BeGeF<sub>4</sub> (P4/n, tetragonal); r2SCAN+rVV10; magnetic moment 0.00 μB per atom
alpha-AlNaO<sub>2</sub> (R-3m, rhombohedral); r2SCAN0; magnetic moment 0.00 μB per atom